{"formula": "SiO₂(101) (α-cristobalite, 4.9 F/nm²)", "case": "etch step (*O)2SiF2 + CF3(g) → (*O)SiF2• + *OCF3 (CF3• breaking the Si-O back bond, from the O side; once the site has reacted with 1 HF), 1.63 nm² slab model", "xc": "HSE06-D3(BJ)//r2SCAN+rVV10", "remark": "this method missed its lab check on barriers; a lower path may exist; other bonds change too; semilocal DFT tends to lower or remove radicals' barriers", "activation barrier (from the adsorbed state) [eV]": 3.02, "transition-state energy (relative to the separated reactants) [eV]": 2.88, "reverse barrier [eV]": 2.81, "overall barrier (largest rise from any state to a later one) [eV]": 3.02}
{"formula": "Ge(100)-2×1 with the dangling bond of every dimer atom saturated by one Cl", "case": "etch step (*Ge)2GeCl2 + H2O(g) → (*Ge)GeCl2(OH) + *GeH (H2O breaking the Ge-Ge back bond; once the site has reacted with 1 Cl2), 1.28 nm² slab model", "xc": "HSE06-D3(BJ)//r2SCAN+rVV10", "remark": "r2SCAN+rVV10 missed its lab check on barriers; a higher saddle may lie on the way; includes the strain of a crowded layer; the saddle covers only a later part of the step", "activation barrier (from the adsorbed state) [eV]": 0.69, "transition-state energy (relative to the separated reactants) [eV]": 0.32, "overall barrier (largest rise from any state to a later one) [eV]": 0.69}